First-principles data

| crystal | symmetry | case | theory | remark | result |
|---|---|---|---|---|---|
| MoMgF5 | C2/c, no. 15 | neutral vacant fluorine site (Va_F) (site 1 of 3), periodic cell with 28 atoms | PBEsol+DMFT | not the ground state | largest lasting moment of a d shell in the paramagnet 2.874 μB; largest instantaneous moment of a d shell 2.968 μB |
| TiWO4 (110) | I41md, no. 109 | t_film = 4.7 Å | PBEsol+DMFT | - | largest lasting moment of a d shell in the paramagnet 0.206 μB; largest instantaneous moment of a d shell 1.261 μB; mass enhancement of the quasiparticles 1.142 |
| SnNb2Ba3O9 | P-3m1, no. 164 | - | PBEsol+DMFT | - | largest lasting moment of a d shell in the paramagnet 0.399 μB; largest instantaneous moment of a d shell 1.502 μB; mass enhancement of the quasiparticles 1.415 |
| MnAu2Zn | - | (110) film, about 9 Å thick, with Pt for the outermost Au | PBEsol+DMFT | - | largest lasting moment of a d shell in the paramagnet 4.030 μB; largest instantaneous moment of a d shell 4.100 μB |
| Co3RhN | Pm-3m, no. 221 | - | PBEsol+DMFT | - | largest lasting moment of a d shell in the paramagnet 0.820 μB; largest instantaneous moment of a d shell 1.643 μB |
| Ba2CuO3 | Immm | - | PBEsol+DMFT | - | largest lasting moment of a d shell in the paramagnet 0.053 μB; largest instantaneous moment of a d shell 0.688 μB |
| stannite MnCu2GeSe4 | - | - | PBEsol+DMFT | - | largest lasting moment of a d shell in the paramagnet 4.454 μB; largest instantaneous moment of a d shell 4.499 μB |
| IrRuBaGe2 (100) | I-4m2, no. 119 | t_film = 8.5 Å | PBEsol+DMFT | - | largest lasting moment of a d shell in the paramagnet 0.235 μB; largest instantaneous moment of a d shell 1.468 μB |